DFT results

According to rev-vdW-DF2, Ir(CH2CHCH2)(CO) adsorbed on the Al/Ir termination of IrAl(110) (remark: this method missed its lab check) has a ΔEf [Ir(s), CH4(g), H2O(g), H2(g) reference] of 3.62 eV.
At the rev-vdW-DF2 level, atomic Sc adsorbed on Sc/Si-terminated ScSi(010) (axes c < a < b) (remark: this method missed its lab check; the program warned about an electronic state) shows a ΔEf (reference: Sc(s)) of 1.38 eV.
According to rev-vdW-DF2, SiHBr2 on Si-terminated hexagonal MoSi2(10-11) (remark: this method missed its lab check; the surface itself rearranges; some starts fell apart, so it may be short-lived) has a formation energy relative to HBr(g), SiH4(g) and H2(g) of -2.52 eV.
At the rev-vdW-DF2 level, cyclo[C(CH2CH3)CH2CH2CH2CHCH] adsorbed on Mo(111) (remark: this method missed its lab check) shows an E_form using CH4 gas and H2 gas as references of 4.98 eV.
According to HISS, nitrogen substituting for oxygen in amorphous InGaZnO4 with a low density of 5.24 g/cm³ (on the site of the oxygen atom that had bonds of 1.82, 1.90 and 2.11 Å to Ga, Zn and In, EF at the bottom of the conduction band, with respect to ½N2 and ½O2) (remark: a learned potential made the glass; not checked against measurements, and a related check on crystals missed; one site in one model; includes a lasting rearrangement of the glass) has an E_form, charge state -1 of 3.60 eV.
According to rev-vdW-DF2, cyclic C(O)CCCHCHCHCHCH adsorbed on the Cu(111) surface (remark: this method missed its lab check) has a formation energy relative to H2O(g), CH4(g) and H2(g) of 11.60 eV.
At the DFT (r2SCAN) level, an O vacancy near the interface of Hf0.5Zr0.5O2 on SiO2 on Si(001) (4.7 Å into the amorphous Hf0.5Zr0.5O2 from interface 3, the second interface of SiO2 with Hf0.5Zr0.5O2, at a site bonded to 2 Hf + 1 Zr, Fermi level at the VBM of Si, against O2 molecules) (remark: one site in one model; includes a wider rearrangement of the stack; not converged with the cell's size; a lower structure may be missing; not checked against measurements) shows an E_form(q = +2) of 5.20 eV.
At the DFT (r2SCAN) level, a Si vacancy near the interface of SiO2 on 4H-SiC(11-20) (5.3 Å into the 4H-SiC from interface 2, at a site bonded to 4 C, Fermi level at the VBM of 4H-SiC, against Si) (remark: one site in one model; not checked against measurements) shows an E_form(q = -1) of 8.43 eV, an E_form(q = -2) of 10.42 eV, an E_form(q = -3) of 12.90 eV and an E_form(q = -4) of 15.81 eV.
At the RPBE//rev-vdW-DF2 level, SiClI2 adsorbed on Si-terminated TiSi(210) (axes b < c < a) (remark: the same calculation in rev-vdW-DF2 missed its lab check; some starts fell apart, so it may be short-lived) shows a ΔE_form (ref. HCl(g), SiH4(g), HI(g), H2(g)) of -2.82 eV.
According to HISS, a-In-Ga-Zn-O (In:Ga:Zn = 2:1:1) containing an F_i defect (at a site where it rests at charge -1 as a fluoride ion, with F bonded to In at 2.17 Å, Zn at 2.46 Å, In at 2.48 Å, In at 2.56 Å, Fermi level at the conduction band minimum, against ½F2) (remark: a learned potential made the glass; not checked against measurements; one site in one model) has an E_form, charge state -1 of -3.72 eV.
According to rev-vdW-DF2, cyclo[CH(SiCl)CHCHCHCH] adsorbed on Ni/Si-terminated NiSi(010) (axes b < a < c) (remark: this method missed its lab check) has a ΔE_form (ref. HCl(g), SiH4(g), CH4(g), H2(g)) of 2.63 eV.
According to hybrid DFT (HSE06), amorphous indium gallium oxide (2:1 In:Ga) with one O replaced by N (averaged over 6 sites with the defect anion coordinated by 2 In and 1 Ga, EF at the CBM, referenced to ½N2 and ½O2) (remark: a learned potential made the glass; not checked against measurements, and a related check on crystals missed; a single hole may be bound too weakly) has an E_form, charge state 0 of 4.66 eV.
At the RPBE//rev-vdW-DF2 level, adsorbed CH2C(O)O on Ru(10-15) (remark: the same calculation in rev-vdW-DF2 missed its lab check) shows a formation energy relative to CH4(g), H2O(g) and H2(g) of 2.43 eV.
At the r²SCAN+rVV10//rev-vdW-DF2 level, Ti(N(CH3)2)2Cl adsorbed on Al-terminated Al3Ti(110) (remark: the same calculation in rev-vdW-DF2 missed its lab check) shows a formation energy referenced to solid Ti and gas-phase CH4, NH3, HCl and H2 of -0.36 eV.
According to optB88-vdW//rev-vdW-DF2, CH3C(CH2)NCCHN adsorbed on Ni-terminated δ-Ni2Si(100) (axes b < a < c) (remark: the same calculation in rev-vdW-DF2 missed its lab check) has a formation energy relative to CH4(g), NH3(g) and H2(g) of 5.86 eV.
At the optB88-vdW//rev-vdW-DF2 level, adsorbed Rh(CH2CHCHCH2) on Rh(211) (remark: the same calculation in rev-vdW-DF2 missed its lab check) shows an E_f [reference phases: Rh(s), CH4(g), H2(g)] of 2.36 eV.
According to HISS, H_i near the a-ZrO2/a-SiO2 interface (site in a-SiO2 at 1.3 Å from interface no. 1, bound to 1 O in the +1 state and to 1 Si in the -1 state, Fermi energy at the a-ZrO2 valence band edge, vs. H2 molecules) (remark: one site in one model; its depth differs with its charge; not checked against measurements) has an E_form(q = -1) of 4.78 eV.
According to optB88-vdW//rev-vdW-DF2, Hf(HCl)NCl2 adsorbed on Hf/N-terminated HfN(100) (remark: the same calculation in rev-vdW-DF2 missed its lab check) has a ΔEf [Hf(s), HCl(g), NH3(g), H2(g) reference] of -6.37 eV.
At the rev-vdW-DF2 level, CH3C(CH2)CH2 adsorbate on Ru/Si-terminated RuSi(110) in the CsCl structure (remark: this method missed its lab check) shows an E_form using CH4 gas and H2 gas as references of 2.81 eV.
According to DD-PBE0, a-In-Ga-Zn-O (In:Ga:Zn = 1:3:6) containing an O_i defect (at a site where it rests at charge 0 as a peroxide ion, with O bonded to Zn at 1.92 Å, Zn at 1.95 Å, Zn at 2.24 Å, and O bonded to Zn at 1.98 Å, Zn at 2.10 Å, Fermi level at the conduction band minimum, against ½O2) (remark: a learned potential made the glass; not checked against measurements, and a related check on crystals missed; one site in one model) has an E_form, charge state 0 of 1.18 eV.
According to DFT (r2SCAN), H_i near the a-HfO2/a-In2O3 interface (site in a-HfO2 at 5.4 Å from interface no. 2, bound to 1 O in the +1 state and to 2 Hf in the -1 state, Fermi energy at the a-In2O3 valence band edge, vs. H2 molecules) (remark: one site in one model; not checked against measurements) has an E_form(q = +1) of -2.26 eV, an E_form(q = 0) of 2.34 eV and an E_form(q = -1) of 3.10 eV.
According to DFT (r2SCAN), the O-site F dopant in amorphous InGaZnO (In/Ga/Zn = 2/2/1) (O site with bonds to Ga (1.88, 1.93 Å) and In (2.13 Å) before defect formation, εF at the CBM, μ = ½E(F2) and ½E(O2)) (remark: a learned potential made the glass; not checked against measurements; one site in one model) has an E_form, charge state +1 of -0.70 eV.
According to HSE06 (relaxed in HSE06), an O vacancy with two H inside, in amorphous InGaZnO (cation ratio In:Ga:Zn = 3:1:1) (mean over sites, EF = E_CBM, vs. ½O2 and ½H2) (remark: a learned potential made the glass; not checked against measurements) has an E_form, charge state +2 of 2.14 eV and an E_form, charge state 0 of 3.76 eV.
According to optB88-vdW//rev-vdW-DF2, CH2N adsorbed on the TiSi2 (131) facet terminated by silicon and titanium (C54 structure, a axis shortest, c axis longest) (remark: the same calculation in rev-vdW-DF2 missed its lab check) has a formation energy relative to CH4(g), NH3(g) and H2(g) of 0.07 eV.
According to r²SCAN+rVV10//rev-vdW-DF2, CH3CC adsorbed on Al-terminated Al3Ta(110) (remark: the same calculation in rev-vdW-DF2 missed its lab check) has an E_form using CH4 gas and H2 gas as references of 4.14 eV.
At the hybrid DFT (HSE06) level, F on O's site in amorphous In-Ga-Zn oxide (In:Ga:Zn = 10:1:1) (at an O site originally bonded to Ga at 1.87 Å, In at 2.19 Å, In at 2.31 Å, Fermi level at the conduction band minimum, against ½F2 and ½O2) (remark: a learned potential made the glass; not checked against measurements; one site in one model) shows an E_form, charge state +1 of -1.37 eV.
According to optB88-vdW//rev-vdW-DF2, O adatom on Ir(111) precovered with 5.8 O atoms per nm² (A = 1.03 nm²) (remark: the same calculation in rev-vdW-DF2 missed its lab check on clean surfaces) has an E_form using H2O gas and H2 gas as references of 0.82 eV and an adsorption energy penalty vs. the clean surface (positive = weaker binding) of 0.42 eV.
According to hybrid DFT (HSE06), amorphous gallium zinc oxide (1:5 Ga:Zn) with one O replaced by Cl (O site with bonds to Ga (1.80, 1.82 Å) and Zn (1.96 Å) before defect formation, εF at the CBM, μ = ½E(Cl2) and ½E(O2)) (remark: a learned potential made the glass; not checked against measurements; one site in one model; the ion has left its site, so it's more like an interstitial near a neutral vacancy; includes a lasting rearrangement of the glass) has an E_form, charge state -1 of 2.70 eV.
At the DFT (r2SCAN) level, amorphous indium zinc oxide (2:1 In:Zn) with one O replaced by F (mean over sites, EF = E_CBM, vs. ½F2 and ½O2) (remark: a learned potential made the glass; not checked against measurements; only 8 of 16 sites gave a value; the sites that gave a value needn't be typical; some sites trap no further electrons; some of its traps are shallow in r2SCAN, and may ionise in a larger cell) shows an E_form, charge state -1 of 0.78 eV.
According to DFT (r2SCAN), the O-site F dopant in amorphous InGaZnO (In/Ga/Zn = 5/1/3) (at an O site originally bonded to In at 2.07 Å, Zn at 2.15 Å, In at 2.23 Å, In at 2.34 Å, Fermi level at the conduction band minimum, against ½F2 and ½O2) (remark: a learned potential made the glass; not checked against measurements; one site in one model; may include the glass's own relaxation; in a larger cell the conduction band may take its electrons; includes a lasting rearrangement of the glass) has an E_form, charge state -1 of 0.41 eV.
At the HSE06 (relaxed in HSE06) level, amorphous indium zinc oxide (In:Zn = 1:3 in atomic ratio) with interstitial oxygen (at a site where it rests at charge 0 as a peroxide ion, with O bonded to Zn at 1.94 Å, In at 2.17 Å, and O bonded to Zn at 1.98 Å, In at 2.24 Å, In at 2.63 Å, Fermi level at the conduction band minimum, against ½O2) (remark: a learned potential made the glass; not checked against measurements, and a related check on crystals missed; one site in one model) shows an E_form, charge state 0 of 0.93 eV and an E_form, charge state -1 of 0.73 eV.
According to DFT (r2SCAN), an interstitial N2 molecule in amorphous In-Ga-Zn oxide (In:Ga:Zn = 5:1:6) (at a site beside a void where it rests at charge 0 as an N2 molecule, with N bonded to Zn at 2.42 Å, and N bonded to Zn at 2.36 Å, Fermi level at the conduction band minimum, against N2 gas) (remark: a learned potential made the glass; not checked against measurements; without dispersion; one site in one model; includes a lasting rearrangement of the glass) has an E_form, charge state 0 of 1.44 eV.